Crystal; Case; Theory; Result
intermediate in the gas-phase exchange of ligands between TiHCl3 and BH3 to give TiH2Cl2 and BH2Cl; on the singlet surface, new bonds made with the old ones still present; ωB97X-D3(BJ); "d(Ti–Cl) for the bond broken by the reaction 2.41 Å; Mayer bond order of the Ti–Cl bond broken in the reaction 0.55; d(B–H) for the bond broken by the reaction 1.25 Å; Mayer bond order of the B–H bond broken in the reaction 0.73; r(Ti–H) for the bond made in the reaction 1.99 Å; MBO(Ti–H) for the bond formed during the reaction 0.24"
gaseous Si(iBu)Cl3; name: trichloro(isobutyl)silane; G0W0@ωB97X-D3(BJ)//ωB97X-D3(BJ); "binding energy of occupied level 1 counted down from the HOMO, degenerate levels counted once 11.2 eV; binding energy of occupied level 2 counted down from the HOMO, degenerate levels counted once 11.8 eV; binding energy of occupied level 3 counted down from the HOMO, degenerate levels counted once 12.0 eV; binding energy of occupied level 4 counted down from the HOMO, degenerate levels counted once 12.3 eV; binding energy of occupied level 5 counted down from the HOMO, degenerate levels counted once 12.6 eV; binding energy of occupied level 6 counted down from the HOMO, degenerate levels counted once 12.7 eV"